Simulation summary

RPBE//r²SCAN+rVV10 predicts that the etch step (*Ge)GeF3 + Br(g) → *Ge• + GeBrF3(g) (Br• breaking the last Ge-Ge back bond; once the site has reacted with 2 F2) on Ge(100)-(2×1):F with one F on each dimer atom (1.28 nm² cell) (remark: r2SCAN+rVV10 missed its lab check on barriers; a barrierless path may exist; any barrier to the etchant's arrival is left out; its electronic state is in doubt; other bonds change too; semilocal DFT tends to lower or remove radicals' barriers; the saddle covers only a later part of the step; the saddle covers only part of the step) has a reverse barrier from the adsorbed products of 0.79 eV.
DFT-HSE06 predicts that a Ga–Cu defect pair ($\mathrm{Ga_{Si}}$–$\mathrm{Cu_{i}}$) in quartz (silicon dioxide) (P3$_2$21) (charge -1, spin 1/2, about C1 symmetry, nucleus: Cu with 2 O at 1.96 to 2.29 Å and 1 Si at 2.34 Å, part of the defect and with the most spin) (remark: transition-metal guests' couplings missed their lab check; this charge is never the stable one) has a Fermi contact contribution to the ⁶³Cu hyperfine coupling of 3138 MHz and an axial hyperfine parameter b of copper-63 (A∥ = a$_{iso}$ + 2b) of 42.0 MHz.
DFT-HSE06 predicts that Ni substituting for Sn ($\mathrm{Ni_{Sn}}$) in cassiterite (stannic oxide) (in its lowest form at each charge) (remark: the spin is unsure; not checked against measurements) has a (0/-) charge transition level above the VBM of 1.33 eV, a pressure coefficient of the energy separation from the VBM up to the (0/-1) level of 38 meV/GPa and a d[E$_C$ − ε(0/-1)]/dP of 17 meV/GPa.
detailed balance with unit sticking on RPBE//rev-vdW-DF2 gives CH$_3$ adsorbed on η2-CuAl(001) terminated by Al and Cu (axes b < c < a) (remark: the same calculation in rev-vdW-DF2 missed its lab check on binding energies) a log10(k$_d$/s⁻¹) for desorption at 200 °C of -5.4, a log10(k$_d$/s⁻¹) for desorption at 300 °C of -1.8 and a log10(k$_d$/s⁻¹) for desorption at 400 °C of 0.8.
r²SCAN on HSE06 geometries gives a Se–Sn defect pair ($\mathrm{Se_{Si}}$–$\mathrm{Sn_{Si}}$) in diamond cubic silicon (Fd$\bar{3}$m) (charge +1, spin 1/2, about C3v symmetry, nucleus: Sn with 3 Si at 2.52 Å and 1 Se at 2.71 Å, part of the defect, 4.15 Å from the atom with the most spin) (remark: probably depends on the cell's size) a net spin within the atom's Voronoi cell of 0.055 electrons.
HSE06 on r²SCAN geometries gives an O atom (bonded to 2 In and 1 Ga; 3.22 Å from the defect) at an O vacancy holding two H (charge 0; as two H on metals; the missing O was bonded to 2 In and 1 Zn; nearest metals Zn at 2.0 Å, In at 2.1 Å, Zn at 2.9 Å, In at 3.1 Å and Zn at 3.4 Å) in amorphous oxide with a metal composition of In:Ga:Zn = 2:1:2 (remark: such values missed their lab check; a learned potential made the glass; includes a lasting rearrangement of the glass) a ¹⁷O quadrupolar coupling constant C_Q of 6.23 MHz.
PBEsol ΔSCF on r²SCAN+rVV10 geometries predicts that a surface Cu atom (bonded to H and 9 Cu, and to Si of the adsorbate; 0.1 Å above the adsorbate-free surface's top heavy atom; one of 2 alike) beside intact adsorbed SiH2(NHtBu)2 on bare Cu(111) slab (coverage 0.67 per nm²) (remark: its lab check passed, but had no case like this) has an E$_B$(Cu 2p3/2) (E$_F$ = 0, calibrated to one experimental line) of 933.29 eV and a Cu 2p3/2 binding energy shift relative to the substrate peak of 0.48 eV.
r²SCAN+rVV10 gives the etch step (*N)2(*NH)SiF + HF(g) + HF(g) → (*N)(*NH)SiF2 + *NH + HF(g) (HF breaking the Si-N back bond (to *N), with a second HF as the proton's relay) on a-Si$_3$N$_4$ surface at coverages of 4.3 nm⁻² for NH$_2$ and 4.3 nm⁻² for NH (at the Si that starts bonded to F at 1.61, N at 1.70, N at 1.78 and N at 1.82 Å, whose 1.78 Å bond breaks, 1.16 nm² cell) (remark: not checked against measurements; a better way to the gas may need less; its edge-sharing tetrahedra may be unusually reactive; one patch of a glass that a learned potential made; one site of one small amorphous model; the surface is metastable, as it has a lower form) a desorption energy of the gas-phase product of 0.57 eV.
rev-vdW-DF2 predicts that an ordered monolayer of the carboxylic acid C11H5F17O2 (R-COOH → RCOO* + ½ H2, R = 1H,1H,2H,2H-perfluorodecyl) on bare Al(111) (2.42 molecules per nm², 1 per cell) has a count of tail torsion angles in the gauche state of 0 per cell, an avg. no. of bonds to substrate of 2 per molecule and an average O(molecule)–Al(surface) bond distance of 1.92 angstrom.
DFT-r2SCAN predicts that an Co atom dissolved interstitially in amorphous MgSiO$_3$ (charge +2, Fermi level at mid-gap, mean over cells' lowest sites) (remark: not checked against measurements; a learned potential made the glass; the glass settled further in some cells) has an E$_{sol}$ vs. bulk Co of 1.62 eV and an E$_{sol}$ (ref. free Co atom) of -3.00 eV.
optB88-vdW//rev-vdW-DF2 predicts that the reaction Rh(CH2CHCHCH2)(Cp)* → Rh(CH2CHCHCH2)* + (Cp)* on Rh(111) precovered with 12.7 H per nm² (1.57 nm² cell) (remark: the same calculation in rev-vdW-DF2 missed its lab check on clean surfaces' barriers; an adsorbate's ring lies on the surface, and has nearly left its metal; an adsorbed state may be short-lived) has an E$_a$ from the adsorbed reactant of 0.01 eV.
r²SCAN+rVV10 gives the reaction Mn(CF3COO)* + Cl* + CF3COOH(g) → Mn(CF3COO)2* + HCl(g) at a top Mn atom (originally bonded to 5 Cl) on MnCl$_2$(10$\bar{1}$4) slab (1.58 nm² cell) (remark: not checked against measurements) an energy of reaction for ligand uptake of 0.12 eV.
ωB97M-V//r²SCAN+rVV10 gives PH$_3$ on clean GaSb(110) (coverage 0.63 per nm², intact) (remark: the same calculation in r2SCAN+rVV10 missed its lab check) a ΔE$_{ads}$ (negative means binding) of -0.78 eV.
r²SCAN+rVV10 on rescaled rev-vdW-DF2 geometries predicts that H in place of one Ni atom in the top plane of the ferromagnetic Ni(111) surface (H sits at the side of the vacancy, whose formation is included) (remark: the same calculation in rev-vdW-DF2 missed its lab check on pure metals; metastable, as the impurity lies lower away from the site) has an energy to substitute H for Ni, with H from ½ H$_2$(g) and Ni returned to ferromagnetic Ni(s) of 0.76 eV and a segregation energy relative to the equivalent site 4.0 Å below the surface (negative if this site is favored) of -0.73 eV.
PBEsol ΔSCF on r²SCAN+rVV10 geometries gives a surface Ga atom (bonded to 3 As, and to O of the adsorbate; 0.6 Å below the adsorbate-free surface's top heavy atom) beside intact adsorbed RuO4 on clean (110) surface of In$_{0.5}$Ga$_{0.5}$As (coverage 0.69 per nm²) (remark: its lab check passed, but had no case like this; the alloy is an ordered stand-in; its calibration, in a metal, may not carry over; a bond of the surface opens) a Ga 2p3/2 BE (vs. E$_{vac}$ of the adsorbate-free surface, one-point calibration to experiment) of 1121.50 eV.
DFT-HSE06 gives vanadium (V, which isn't a vacancy) on Hf's site in monoclinic HfO2 (P21/c) (charge -1, spin 1, about C1 symmetry, nucleus: O with 1 V at 2.02 Å and 2 Hf at 2.02 to 2.10 Å, 2.02 Å from the atom with the most spin) an oxygen-17 hyperfine interaction tensor eigenvalue closest to zero of -1.14 MHz, an intermediate-magnitude principal value of the ¹⁷O hyperfine tensor of 1.44 MHz, a principal component of A(¹⁷O) with the largest absolute value of 3.28 MHz and a core-polarisation term of the isotropic ¹⁷O HFCC of -0.10 MHz.
PBEsol on HSE06 geometries gives a F–Ge defect pair ($\mathrm{F_{C}}$–$\mathrm{Ge_{Si}}$) in 4H-silicon carbide (4H polytype, charge 0, spin 1/2, on the hexagonal site of Si and the quasi-cubic site of C, about C1 symmetry, nucleus: Si with 4 C at 1.89 to 1.90 Å, 2.66 Å from the atom with the most spin) (remark: the isotropic part lacks core polarization) a ²⁹Si Fermi contact term of -19.6 MHz and an anisotropic ²⁹Si hyperfine constant b (A∥ = a + 2b) of -2.14 MHz.
r²SCAN+rVV10 on rescaled r²SCAN geometries gives interstitial P in Ni2Si (Pnma) (most stable site, P takes a site of Si and pushes that atom out, P next to 9 Ni, host Ni/Si displaced off the lattice sites, P taken from PH3 with release of H2) (remark: not checked against measurements; the lowest interstitial has a host atom off its site, which may take a high barrier to reach; in the undisturbed crystal it would dissolve less, bind to vacancies more strongly and perhaps move faster) a solution energy without ZPE correction of 3.17 eV and an E$_{sol}$ incl. r2SCAN ZPE of 3.00 eV.
transition-state theory with Eckart tunneling on PBE0-D3(BJ)//ωB97X-D3(BJ) predicts that the gas-phase ligand-exchange reaction AlH(CH$_3$)$_2$ + SiF$_4$ → AlH(CH$_3$)F + SiF$_3$CH$_3$ (remark: not checked against measurements) has a log10 of the high-pressure-limit rate constant (cm³ molecule⁻¹ s⁻¹) at 100 °C of -19.4, a log10 of the high-pressure-limit rate constant (cm³ molecule⁻¹ s⁻¹) at 200 °C of -18.4, a log10 of the high-pressure-limit rate constant (cm³ molecule⁻¹ s⁻¹) at 300 °C of -17.7 and a log10 of the high-pressure-limit rate constant (cm³ molecule⁻¹ s⁻¹) at 400 °C of -17.2.
DFT-HSE06 predicts that the oxygen-vacancy–hydrogen complex near the interface of o-Hf$_{0.5}$Zr$_{0.5}$O$_2$(100) grown on a-SiO$_2$ (5.9 Å into the orthorhombic Hf0.5Zr0.5O2 from interface 1) (remark: one site in one model; not checked against measurements) has a binding energy (positive if bound) relative to interstitial H 6.2 Å into the orthorhombic Hf0.5Zr0.5O2 (Fermi level at mid-gap of orthorhombic Hf0.5Zr0.5O2) of 0.55 eV and a binding energy (positive if bound) relative to interstitial H 6.2 Å into the orthorhombic Hf0.5Zr0.5O2 (Fermi level at the CBM of orthorhombic Hf0.5Zr0.5O2) of -0.18 eV.
HSE06 ΔSCF on r²SCAN geometries gives a Zn atom (neighbours O at 1.95, 1.97, 1.98 and 2.00 Å; nearest metal Ga at 3.16 Å) in amorphous Ga-Zn-O with Ga:Zn = 5:1 (defect-free, quenched sample 8) (remark: not checked against measurements; a learned potential made the glass) a Zn 2p core-level binding energy shift relative to the Zn average in the defect-free film of -0.04 eV.
DFT-r2SCAN gives an O atom (bonded to 2 Ga and 1 Zn; 2.82 Å from the defect) at an O vacancy (charge +2; the missing O was bonded to 2 Ga and 1 Zn; nearest metals Zn at 1.7 Å, Ga at 2.2 Å, Ga at 2.6 Å, Ga at 3.1 Å and Zn at 3.1 Å) in amorphous Ga-Zn-O with Ga:Zn = 2:1 (remark: not checked against measurements; a learned potential made the glass; includes a lasting rearrangement of the glass; without the cell's charged background, about 0.2 eV higher per unit of positive charge; with the core hole its sign may differ) an O 1s XPS binding energy shift (initial-state approximation) referenced to the mean of all O sites in the defect-free film of 0.16 eV and an O 1s BE shift (initial state only, same atom, defective minus pristine) of -0.34 eV.
DFT-r2SCAN predicts that an O atom (bonded to 1 In and 2 Zn; 3.83 Å from the defect) at interstitial H (charge +1; as a hydroxyl; nearest metals Zn at 2.5 Å, Zn at 2.5 Å, Zn at 2.7 Å, Zn at 2.7 Å and In at 2.8 Å) in amorphous In-Zn-O with In:Zn = 1:2 (remark: such values missed their lab check; a learned potential made the glass) has a ¹⁷O quadrupolar coupling constant C_Q of 4.31 MHz and an asymmetry parameter of the nuclear quadrupole interaction of 0.10.
rev-vdW-DF2 gives an ordered monolayer of the amine C8H19N (R-NH2 → RNH2*, R = octyl) on bare tetragonal SrTiO3(001), SrO-ended (4.95 molecules per nm², 3 per cell) (remark: not checked against measurements) a monolayer formation energy per molecule from the uncoated substrate and the vapor (negative values favorable) of -1.32 eV and an area-normalized reaction energy with respect to the uncoated substrate and the vapor (negative values favorable) of -6.5 eV/nm².